Calculated properties

| Crystal | Symmetry | Case | Theory | Result |
|---|---|---|---|---|
| Sc₂CuAgSn₂S₆ | Cm | - | GGA-PBEsol | CBM effective mass 0.41 m₀ |
| Hf₆CNO | P312 | -3% uniaxial strain along [1-100] | PET-OMAD-S (machine-learned potential) | lowest optical-branch frequency at the BZ center (negative for an imaginary mode) 94.43 cm^-1 |
| NaBrF₂ | P6₃/mmc | at 16 GPa | HLE16 | mean electronic dielectric constant ε∞ 2.329; polarization-averaged long-wavelength refractive index 1.526 |
| Zr₂Pt₂SnSi | R3m | on the lattice of Zr2Pt2GeSi | HSEsol | calculated electronic band gap 1.53 eV |